formula & symmetry & method & mass density [g/cm^3] & energy above the convex hull of competing phases [meV atom⁻¹] & cohesive energy of the solid [eV per atom] \\
\hline
Na$_{24}$BeTe$_7$F$_{12}$ & P$\bar{4}$3m & r2SCAN meta-GGA & 3.39 & 7 & 3.40 \\